Simulation summary

HSE06 run on CaPtPdGa2 in P4/nmm finished: density of states within about 0.4 eV of the Fermi level = 0.386 states/eV per atom
HSEsol run on Sc3AgIn2 in P-3m1 finished: density of states within about 0.4 eV of the Fermi level = 0.527 states/eV per atom
HISS run on NbWS3Te in Pmm2 finished: density of states within about 0.4 eV of the Fermi level = 0.252 states/eV per atom
HSE06 run on Pt2Al3 in P-3m1, Zn_{Pt}, 1 in 18 finished: density of states within about 0.4 eV of the Fermi level = 0.145 states/eV per atom